HfMoC [#156], neutral Mo vacancy (V_Mo), 27-site supercell, all Δμ = 0 relative to the elemental phases by PET-OMat-S (machine-learned potential) => defect formation energy 3.7 eV
Mo2SSe2Te [P3m1], neutral Te interstitial, 24-atom cell, from the pure elements by DFT (PBE) (remark: doubtful: it includes the strain energy of another functional's geometry) => defect formation energy 4.9 eV
K2AgBi [Cmcm], neutral Bi vacancy, 32-atom cell, from the pure elements by DFT (PBE) (remark: doubtful: the k-mesh, or the interpolation on it, may be too coarse) => defect formation energy 2.2 eV
ordered MoS0.25Se1.75 [#6], neutral Se-on-Mo antisite defect (Se_Mo) (site 1 of 4), 24-site supercell, all Δμ = 0 relative to the elemental phases by PET-OMat-S+D3(BJ) (machine-learned potential) => defect formation energy 4.8 eV
pyrite-type PtP2, neutral interstitial Li atom (Li_i), Pt-rich environment, 24 atoms per supercell by PET-OMat-S (machine-learned potential) => defect formation energy 1.0 eV
PtGeSb2Te5 [P3m1], neutral Ge vacancy, 36-atom cell, from the pure elements by rev-vdW-DF2 => defect formation energy -0.4 eV
graphite (C) [#194], neutral interstitial C (C_i), 36-site supercell, all Δμ = 0 relative to the elemental phases by PET-OMat-S (machine-learned potential) (remark: doubtful: it includes the strain energy of another functional's geometry) => defect formation energy 6.4 eV
FeB-type TiSi [Pnma], neutral B interstitial, 32-atom cell, Si-rich by r2SCAN meta-GGA => defect formation energy 1.5 eV
GaTaC2 [R3m], neutral Ga-on-Ta antisite, 28-atom cell, from the pure elements by DFT (PBE) => defect formation energy 3.3 eV
SiC7 [#111], neutral Si vacancy (V_Si), (001) biaxial strain ε = +0.8%, 32-atom cell, C-rich limit by vdW-DF-cx (remark: doubtful: it includes the strain energy of another functional's geometry) => defect formation energy 8.1 eV
GeSi9 [Cm], neutral Ge interstitial, 30-atom cell, Ge-rich by vdW-DF2 (remark: doubtful: it includes the strain energy of another functional's geometry) => defect formation energy 5.9 eV
NaLiHg [#187], neutral Li-on-Hg antisite defect (Li_Hg), 36-site supercell, all Δμ = 0 relative to the elemental phases by PET-OMat-S (machine-learned potential) => defect formation energy 0.6 eV
Bi4Se3Te3 [Cm], neutral Se-on-Bi antisite (site 1 of 4), 30-atom cell, from the pure elements by PET-OMat-S+D3(BJ) (machine-learned potential) => defect formation energy 1.9 eV
WRu3O8 [#47], neutral Ru vacancy (V_Ru) (site 1 of 3), 24-site supercell, all Δμ = 0 relative to the elemental phases by r2SCAN meta-GGA => defect formation energy 3.5 eV
Si2C3 [I-4m2], neutral He interstitial, 50-atom cell, C-rich by DFT (PBEsol) => defect formation energy 3.1 eV
periclase (MgO), neutral Mg vacancy (V_Mg), O-rich environment, 32 atoms per supercell by SevenNet-0 (machine-learned potential) (remark: doubtful: it includes the strain energy of another functional's geometry) => defect formation energy 2.6 eV
SnPt3S2Se6 [#156], neutral Pt vacancy (V_Pt) (site 1 of 3), 36-site supercell, all Δμ = 0 relative to the elemental phases by optB88-vdW (remark: doubtful: it includes the strain energy of another functional's geometry) => defect formation energy 3.5 eV
MgYAg [#157], neutral Ag-on-Y antisite defect (Ag_Y), 27-site supercell, all Δμ = 0 relative to the elemental phases by r²SCAN+D3(BJ)-ATM (remark: doubtful: it includes the strain energy of another functional's geometry) => defect formation energy 1.5 eV
InAl3O6 [R3], neutral Al-on-In antisite, 40-atom cell, from the pure elements by SevenNet-l3i5 (machine-learned potential) => defect formation energy -3.5 eV
AlB2-type TaB2, neutral Ta vacancy (V_Ta), B-rich environment, 24 atoms per supercell by SevenNet-0 (machine-learned potential) => defect formation energy -0.6 eV
ordered Ge0.75Si0.25 [#156], neutral interstitial Li atom (Li_i), Ge-rich environment, 36 atoms per supercell by rSCAN => defect formation energy 0.3 eV
NbWS3Te [#156], neutral W vacancy (V_W), +0.8% biaxial epitaxial strain on (0001) (ordered-phase indexing), 24-atom simulation cell, elemental phases as reference by rVV10 (remark: doubtful: it includes the strain energy of another functional's geometry) => defect formation energy 2.3 eV
MgZn2O3 [#186], neutral Zn vacancy (V_Zn) (site 1 of 2), 48-site supercell, all Δμ = 0 relative to the elemental phases by BLYP (remark: doubtful: it includes the strain energy of another functional's geometry) => defect formation energy 5.8 eV
ordered Mo0.5W0.5O3 [#99], neutral Mo vacancy (V_Mo), 32-site supercell, all Δμ = 0 relative to the elemental phases by DFT (PBE) (remark: doubtful: it includes the strain energy of another functional's geometry) => defect formation energy 14.7 eV
purple plague (AuAl2) [Fm-3m], neutral Al interstitial, 24-atom cell, Au-rich by PET-OMat-S (machine-learned potential) => defect formation energy 1.8 eV
sulvanite-type Cu3TaSe4, neutral Se vacancy (V_Se), 32-site supercell, all Δμ = 0 relative to the elemental phases by DFT (PBE) => defect formation energy 3.6 eV
ordered Sn0.6Ge0.4 [#8], neutral Ge vacancy (V_Ge) (site 2 of 4), Ge-rich environment, 30 atoms per supercell by MACE-MPA-0 (machine-learned potential) => defect formation energy 0.8 eV
TiSe [#62], neutral interstitial Se (Se_i), Ti-rich environment, 32 atoms per supercell by r2SCAN meta-GGA (remark: doubtful: it includes the strain energy of another functional's geometry) => defect formation energy 6.5 eV
Ga5BAs6 [#25], neutral Ga vacancy (V_Ga) (site 1 of 3), 24-site supercell, all Δμ = 0 relative to the elemental phases by WC (remark: doubtful: it includes the strain energy of another functional's geometry) => defect formation energy 2.7 eV
HfTiW4 [F-43m], neutral Ti vacancy, 24-atom cell, from the pure elements by PET-OMat-S (machine-learned potential) => defect formation energy 4.9 eV
BiInBr6, neutral Bi-on-In antisite defect (Bi_In) in a sheet, in-plane strain ε_xx = ε_yy = +2.4%, 32 atoms per cell, elemental reference states by MACE-MPA-0 (machine-learned potential) => defect formation energy 0.2 eV
tetragonal PbTiO3, neutral Ti vacancy (V_Ti), 30-site supercell, all Δμ = 0 relative to the elemental phases by PET-OMat-S (machine-learned potential) (remark: doubtful: it relaxed to a cell whose proportions differ from the given one's by over 8%) => defect formation energy 12.5 eV